Calculated properties

| crystal | space group | case | functional | result |
|---|---|---|---|---|
| LiCu3Al4O8 | C2 | - | DFT (PBEsol) | electron effective mass m* 0.62 mₑ |
| In2GaP3 | I-4m2 | -1% biaxial strain in the (001) plane | DFT (PBEsol) | computed bandgap 0.8 eV |